Simulation summary

With optB86b-vdW, we obtain for Ba2In2O5 (space group C2/m) a mean electron mass of 0.30 m_e.

Calculations on V_{Y}^0 (next to 3 Ge, 2 Se and 1 Te) in Ge3Se2TeY6 (space group C2/m) (36-atom host supercell) with r²SCAN yield a mean outward shift of the defect site's first shell of neighbours of -0.018 Å and a largest shift of a host atom of 0.167 Å.

With PBEsol, we obtain for the (110) surface of FeCo5Al4 (space group P4/mmm) (8.0 Å film) a surface energy of 2.4 J/m2.

With PBEsol, we obtain for a neutral Ac vacancy in LiAcSbH (space group P3m1) (32-atom cell, from the pure elements) a defect formation energy of 6.7 eV.

With MACE-MPA-0 (machine-learned potential), we obtain for C_{i}^0 in Pd2PtTe6 (space group P-3m1) (36 atoms per supercell, pure elements as reference) a defect formation energy of 3.9 eV.

With PBEsol+D3(BJ), we obtain for Au substituting for Si in tetragonal SiS2 (space group I-42d) (1 in 8) a net spin moment of the cell of 1 μB and a largest spin moment on one atom of 0.110 μB.

Calculations on GeO12Si3Zn4 (space group R3) with PBEsol yield a longitudinal speed of sound in a polycrystal of 8.457 km/s, a transverse speed of sound in a polycrystal of 4.790 km/s and an elastic Debye temperature of 771.3 K.

With PBEsol, we obtain for Al5CoCu2Rh2 (space group Amm2) a bulk modulus of 172 GPa.